Simulation summary

1. Mo [#229], Al replacing Mo at the coherent twin interface with (112) twin plane: PBEsol on r2SCAN geometries (remark: not checked against measurements) ΔE_seg (site adjacent to the fault plane, nearest position, negative = segregation favored) 0.054 eV, segregation energy at the lowest-energy site near the fault (negative = bound) -0.002 eV
2. one Ni atom on free-standing monolayer 1H-MoS2 with two S vacancies, one in each face and as close as they can be, at 6% biaxial tension: r2SCAN+rVV10 (remark: not checked against measurements; the saddle is unconfirmed; a lower path may be missing; leaving the opening costs more) ΔE‡ for passage through the sheet, relative to the landing site 0.00 eV
3. the gas-phase reaction Ru(C2H5)Cp(CO) + HOSiH2OSiH2OH → RuH(OSiH2OSiH2OH)(C2H5)Cp(CO), second reactant: a molecular model of a pair of neighbouring silanols; surface modeled: silica: ωB97X-D3(BJ) S(TS) − S(separated reactants) at 298 K and 1 bar on the singlet spin surface -207.6 J/(mol K), ZPE(TS) − ΣZPE(isolated reactants) for the singlet path -0.9 kJ mol⁻¹
4. Si(100)-(2×1) with every dimer capped by one OH and one H, the OH groups aligned on one side of the row, C atom (in C9H24HfN3; bonded to 2 H, N and C; one of 3 alike) of the adsorbed product of the step O-H* + Hf(NEtMe)4 → O-Hf(NEtMe)3* + HNEtMe, coverage 0.85 per nm²: r2SCAN ΔSCF on r2SCAN+rVV10 geometries (remark: its lab check passed, but had no case like this; the product may have lower forms) C 1s binding energy (referenced to the vacuum level of the adsorbate-free surface, calibrated to one measured line) 290.05 eV
5. Rh [#225], freestanding 1.1-nm-thick (111)-oriented thin film, 5 atomic layers: DFT (r2SCAN) (remark: not checked against measurements; magnetic here, unlike the bulk, perhaps spuriously) formation energy per atom relative to the parent bulk crystal at 0 K 0.347 eV atom⁻¹, energy relative to bulk, normalised to the nominal surface area (T = 0 K) 2.22 J/m2
6. gaseous SiEt⁻, triplet, anion of: ethylsilicon: PBE0-D3(BJ)//ωB97X-D3(BJ) (remark: the singlet is spin-contaminated, so the true gap is probably about twice this) Eel(S = 0) − Eel(S = 1) 0.21 eV
7. the aqueous cleavage of the Ge-H bond of GeH(GeH3)2-H (a cluster model of germanium) by OH⁻, 1 further explicit water, etchant at 1 mol/L, direct path with no adduct: r2SCAN-D4/SMD//B3LYP-D4 (remark: this method missed its lab check; no saddle was found, so a constrained structure stands in for it; with so few waters the separated reactants lie too high, so the etchant seems too reactive) G(TS1) − G(separated reactants) for Ge-O formation and Ge-H cleavage at 25 °C 98.1 kJ mol⁻¹
8. SiFBrI⁻ + I dissociation channel of electron attachment to an isolated SiFBrI₂ molecule: PBE0-D3(BJ)//ωB97X-D3(BJ) (remark: not checked against measurements) thermochemical threshold at 0 K 0.08 eV
9. H-transfer step from adsorbed CH₂OH to the Ni(111) surface, CH₂OH* → HCHO* + H*: optB88-vdW//rev-vdW-DF2 (remark: the same calculation in rev-vdW-DF2 missed its lab check) ETS − EIS, with the adsorbed reactant as initial state 0.73 eV
10. Si-Si bond cleavage in SiH(SiH₃)(OH)-SiH₃ (a cluster model of silicon) by HF₂⁻ in aqueous solution, 3 further explicit waters, etchant at 1 mol/L, an alternative to the lowest path found, associative path: ωB97M-V/C-PCM//B3LYP-D4 (remark: this method missed its lab check) overall free-energy barrier ΔG‡ (25 °C, largest climb from the reactants or any earlier minimum) 64.8 kJ mol⁻¹
11. low-density a-InGaZnO₄ model with ρ = 5.24 g·cm⁻³, Zn atom (bonded to 4 O; 3.54 Å from the defect) at interstitial H (charge +1; as a hydroxyl; nearest metals Ga at 2.3 Å, Zn at 2.6 Å, Zn at 2.8 Å, Ga at 3.3 Å and In at 3.5 Å): LAK on r2SCAN geometries (remark: such values missed their lab check; a learned potential made the glass) C_Q (e²qQ/h) of ⁶⁷Zn -17.4 MHz
12. wurtzite AlN, aluminum-on-nitrogen antisite, charge 0, spin 1, about C3v symmetry, nucleus: Al with 4 Al at 2.29 to 2.33 Å, part of the defect and with the most spin: hybrid DFT (HSE06) (remark: the isotropic part lacks core polarization) ²⁷Al principal hyperfine constant Aii (smallest in magnitude) 23.5 MHz, intermediate-magnitude principal value of the ²⁷Al hyperfine tensor 23.5 MHz, largest-magnitude principal value of the ²⁷Al hyperfine tensor -69.9 MHz
13. reactant complex of the gas-phase abstraction Cu(iPr-amd) + H → Cu(CH3CH(CH2)NC(CH3)NCH(CH3)CH3) + H2, doublet; iPr-amd: N,N'-diisopropylacetamidinate: PW6B95-D3(BJ)//ωB97X-D3(BJ) (remark: not checked against measurements) ΔH(298 K) relative to separated reactants -186.7 kJ mol⁻¹
14. Mg2Ir5GeB2 [P4/mbm], r2SCAN structure: r2SCAN+SOC Sharvin conductance per unit area through the (001) plane 0.357 ×10¹⁵ S/m², Sharvin conductance per unit area through the (100) plane 0.188 ×10¹⁵ S/m², Sharvin conductance per unit area through the (110) plane 0.186 ×10¹⁵ S/m², Sharvin conductance per unit area through the (101) plane 0.343 ×10¹⁵ S/m², Sharvin conductance per unit area through the (111) plane 0.333 ×10¹⁵ S/m²
15. amorphous In-Ga-Zn oxide (In:Ga:Zn = 2:1:1), O atom (bonded to 3 In and 1 Zn at 1.93 to 2.34 Å), defect-free, quenched sample 2: DFT (r2SCAN) (remark: such values missed their lab check; a learned potential made the glass) C_Q (e²qQ/h) of ¹⁷O -2.06 MHz, asymmetry ηQ of the quadrupole coupling tensor 0.58
16. transition state of the gas-phase reaction Si(CH3)2(N(CH3)2)2 + Si(CH3)(OSiH3)3 → Si(CH3)3(N(CH3)2) + Si(OSiH3)3(N(CH3)2), singlet path; second reactant: a molecular model of a methyl; surface modeled: a low-k organosilicate: ωB97X-D3(BJ) abs(ν_imag) 240 cm^-1, Hirshfeld group charge Q of the atoms originating from the first reactant 0.15 e
17. HfO₂/Si(001) interface with a nearby oxygen vacancy, 6.5 Å into the amorphous HfO2 from interface 1, the upper (001) face of Si against HfO2, at a site bonded to 3 Hf: DFT (r2SCAN) (remark: one site in one model; one charge is only metastable; the same calculation in HSE06 missed its lab check) thermodynamic charge-state transition energy (+1/0) from the top of the silicon valence band 1.14 eV
18. gas-phase reaction Zn(C2H5)(acac) → ZnH(acac) + C2H4, acac: acetylacetonate: ωB97M-V//PBE0-D3(BJ) (remark: this method missed its lab check on main-group barriers) activation enthalpy at 298 K (one step) 198.3 kJ mol⁻¹
19. isolated P⁰–Cl⁰ atom pair, lowest electronic state found: scalar-relativistic r2SCAN HOMO level at 0.15 Å separation -3.66 eV, HOMO level at 0.2 Å separation -2.38 eV, HOMO level at 0.25 Å separation -6.11 eV, HOMO level at 0.3 Å separation -8.61 eV, HOMO level at 0.35 Å separation -9.36 eV, HOMO level at 0.4 Å separation -6.97 eV
20. the gas-phase dissociative electron attachment e⁻ + AlH2(hmds) → AlH2 + hmds⁻, hmds: bis(trimethylsilyl)amido: ωB97M-V//ωB97X-D3(BJ) (remark: not checked against measurements) thermochemical threshold at 0 K 2.25 eV
21. amorphous HfO₂ surface with an OH density of 6.7 nm⁻², H2 adsorbed on a full inhibitor layer of butanethiol (bound by BuSH + OH* → C4H9S* + H2O; 3.3 per nm²), 1.19 nm² cell: transition-state theory on ωB97M-V//r2SCAN+rVV10 (remark: r2SCAN+rVV10 missed its lab check on layers' densities and losses; one patch of a glass that a learned potential made) base-10 logarithm of the rate constant for desorption of the intact molecule in s⁻¹ at 350 °C 13.0, base-10 logarithm of the rate constant for desorption of the intact molecule in s⁻¹ at 450 °C 13.0
22. gas-phase reaction HCl + Si(NH2)(OSiH3)3 → NH3 + SiCl(OSiH3)3, second reactant: a molecular model of an amino group on oxide; surface modeled: silicon oxynitride: transition-state theory with Eckart tunneling on CCSD(T)//ωB97X-D3(BJ) (remark: not checked against measurements; overstated, as the saddle lies below the reactants) common logarithm of the high-pressure limiting rate coefficient in cm³ molecule⁻¹ s⁻¹ at 100 °C -17.2, common logarithm of the high-pressure limiting rate coefficient in cm³ molecule⁻¹ s⁻¹ at 200 °C -16.7, common logarithm of the high-pressure limiting rate coefficient in cm³ molecule⁻¹ s⁻¹ at 300 °C -16.3, common logarithm of the high-pressure limiting rate coefficient in cm³ molecule⁻¹ s⁻¹ at 400 °C -16.0
23. gaseous ZrCp(NMe2)2, name: (cyclopentadienyl)bis(dimethylamido)zirconium: ωB97X-D3(BJ) angle between two Zr–N bonds 117 °
24. Ti(NH)Cl₄* + H* → Ti(NH)Cl₃* + HCl* step on the (100) surface of TiN with mixed N/Ti termination: harmonic transition-state theory on optB88-vdW//rev-vdW-DF2 (remark: the same calculation in rev-vdW-DF2 missed its lab check on barriers; only an estimate, as no saddle converged; a reactant or product has no intact minimum) lg(kf/s⁻¹) at 200 °C, site-normalised, unit coverages -3.2, lg(kf/s⁻¹) at 300 °C, site-normalised, unit coverages -0.2, lg(kf/s⁻¹) at 400 °C, site-normalised, unit coverages 1.8